{"formula": "CH3CCH3(ads) → CH3CCH2(ads) + H(ads) on Si-terminated NiSi2(111)", "xc": "harmonic transition-state theory on optB88-vdW//rev-vdW-DF2", "remark": "the same calculation in rev-vdW-DF2 missed its lab check on barriers", "log10 k_fwd (s⁻¹) at 200 °C": 10.4, "log10 k_fwd (s⁻¹) at 300 °C": 11.0, "log10 k_fwd (s⁻¹) at 400 °C": 11.4, "log10 of the backward rate constant in site⁻¹ s⁻¹ at 300 °C and unit coverages": 6.6}
{"formula": "*WF6 + *SiCl3 → *WF5 + *SiCl3F on Si-terminated tetragonal-phase WSi2(112)", "xc": "harmonic transition-state theory on r²SCAN+rVV10//rev-vdW-DF2", "remark": "the same calculation in rev-vdW-DF2 missed its lab check on barriers; a much lower path may exist; further bonds break past the saddle", "log10 of the forward rate constant in s⁻¹ at 200 °C, per site at unit coverages": -10.2, "log10 of the forward rate constant in s⁻¹ at 300 °C, per site at unit coverages": -6.3, "log10 of the forward rate constant in s⁻¹ at 400 °C, per site at unit coverages": -3.5, "log10 of the backward rate constant in site⁻¹ s⁻¹ at 300 °C and unit coverages": -4.6}
{"formula": "reaction Ir(Me-amd)(CO)* → Ir(Me-amd)* + CO* on Si-terminated IrSi(011) (axes b < a < c)", "case": "Me-amd: N,N'-dimethylacetamidinate", "xc": "harmonic transition-state theory on optB88-vdW//rev-vdW-DF2", "remark": "the same calculation in rev-vdW-DF2 missed its lab check on barriers", "log10 k_fwd (s⁻¹) at 200 °C": 0.2, "log10 k_fwd (s⁻¹) at 300 °C": 2.4, "log10 k_fwd (s⁻¹) at 400 °C": 3.9, "log10 of the backward rate constant in site⁻¹ s⁻¹ at 300 °C and unit coverages": 8.2}
{"formula": "bond scission in MoO2Br2* yielding MoO2Br* + Br* on hexagonal MoSi2(10-11) terminated by Si atoms", "xc": "harmonic transition-state theory on r²SCAN+rVV10//rev-vdW-DF2", "remark": "the same calculation in rev-vdW-DF2 missed its lab check on barriers", "log10 k_fwd (s⁻¹) at 200 °C": 12.0, "log10 k_fwd (s⁻¹) at 300 °C": 12.1, "log10 k_fwd (s⁻¹) at 400 °C": 12.1, "log10 of the reactive sticking coefficient at 300 °C": 0.0}
{"formula": "conversion of adsorbed Al(C2H5)3 and adsorbed CuI into adsorbed Al(C2H5)3I and adsorbed Cu on Al-terminated θ-CuAl2(001)", "xc": "harmonic transition-state theory on optB88-vdW//rev-vdW-DF2", "remark": "the same calculation in rev-vdW-DF2 missed its lab check on barriers; the surface itself rearranges; further bonds break past the saddle", "log10 of the forward rate constant in s⁻¹ at 200 °C, per site at unit coverages": 6.2, "log10 of the forward rate constant in s⁻¹ at 300 °C, per site at unit coverages": 7.1, "log10 of the forward rate constant in s⁻¹ at 400 °C, per site at unit coverages": 7.8, "log10 of the backward rate constant in site⁻¹ s⁻¹ at 300 °C and unit coverages": 9.4}
{"formula": "Ru(0001): cyclo[C(CC)CHCHC(CH2)CHCH]* → cyclo[C(CC)CHCHC(CH)CHCH]* + H*", "xc": "harmonic transition-state theory on rev-vdW-DF2", "remark": "this method missed its lab check on barriers", "log10 k_fwd (s⁻¹) at 200 °C": 7.6, "log10 k_fwd (s⁻¹) at 300 °C": 8.5, "log10 k_fwd (s⁻¹) at 400 °C": 9.1, "log10 of the backward rate constant in site⁻¹ s⁻¹ at 300 °C and unit coverages": 7.7}
{"formula": "scission of surface-bound CH3NH2 into surface-bound CH3 and NH2 on Rh(111)", "xc": "harmonic transition-state theory on RPBE//rev-vdW-DF2", "log10 k_fwd (s⁻¹) at 200 °C": -9.1, "log10 k_fwd (s⁻¹) at 300 °C": -5.2, "log10 k_fwd (s⁻¹) at 400 °C": -2.5, "log10 of the backward rate constant in site⁻¹ s⁻¹ at 300 °C and unit coverages": -2.1, "log10 of the reactive sticking coefficient at 300 °C": -17.3}
{"formula": "F–H bond scission in adsorbed HF to give adatoms on carbon-precovered Mo(110) (11.6 C atoms/nm²)", "case": "lateral cell area: 1.12 nm²", "xc": "harmonic transition-state theory on r²SCAN+rVV10//rev-vdW-DF2", "remark": "the same calculation in rev-vdW-DF2 missed its lab check on clean surfaces' barriers; the surface itself rearranges; the layer rearranges into a lower form than its reference; an adsorbed state may be short-lived; the layer has a lower arrangement that the search missed; counts from the reactant's rearranged layer; the search may have missed a lower arrangement of the layer; may include a further rebuilding of the surface", "log10 k_fwd (s⁻¹) at 200 °C": 8.8, "log10 k_fwd (s⁻¹) at 300 °C": 9.5, "log10 k_fwd (s⁻¹) at 400 °C": 10.0}
{"formula": "Al/Rh-terminated RhAl(110): Al(CH2CHCH2)(N(CH3)2)* -> Al(CH2CHCH2)* + N(CH3)2*", "xc": "harmonic transition-state theory on r²SCAN+rVV10//rev-vdW-DF2", "remark": "the same calculation in rev-vdW-DF2 missed its lab check on barriers", "log10 k_fwd (s⁻¹) at 200 °C": 4.1, "log10 k_fwd (s⁻¹) at 300 °C": 5.8, "log10 k_fwd (s⁻¹) at 400 °C": 6.9, "log10 of the backward rate constant in site⁻¹ s⁻¹ at 300 °C and unit coverages": 10.2}
{"formula": "SiH2N(CH3)2(ads) → N(CH3)2(ads) + SiH2(ads) on CoSi2(111) with Si termination", "xc": "harmonic transition-state theory on optB88-vdW//rev-vdW-DF2", "remark": "the same calculation in rev-vdW-DF2 missed its lab check on barriers", "log10 k_fwd (s⁻¹) at 200 °C": 6.0, "log10 k_fwd (s⁻¹) at 300 °C": 7.3, "log10 k_fwd (s⁻¹) at 400 °C": 8.2, "log10 of the backward rate constant in site⁻¹ s⁻¹ at 300 °C and unit coverages": 9.9}
{"formula": "SiF3* → SiF2* + F* on the Ni/Si-terminated NiSi(010) surface (lattice parameters b < a < c)", "xc": "harmonic transition-state theory on optB88-vdW//rev-vdW-DF2", "remark": "the same calculation in rev-vdW-DF2 missed its lab check on barriers", "log10 k_fwd (s⁻¹) at 200 °C": 8.3, "log10 k_fwd (s⁻¹) at 300 °C": 9.1, "log10 k_fwd (s⁻¹) at 400 °C": 9.6, "log10 of the backward rate constant in site⁻¹ s⁻¹ at 300 °C and unit coverages": 6.9}
{"formula": "transfer of (CH3)3CNH from adsorbed Ta((CH3)3CNH)(NH) onto the N-terminated ε-TaN(10-11) surface to leave adsorbed Ta(NH)", "xc": "harmonic transition-state theory on RPBE//rev-vdW-DF2", "log10 k_fwd (s⁻¹) at 200 °C": 3.8, "log10 k_fwd (s⁻¹) at 300 °C": 5.3, "log10 k_fwd (s⁻¹) at 400 °C": 6.5, "log10 of the backward rate constant in site⁻¹ s⁻¹ at 300 °C and unit coverages": 7.2}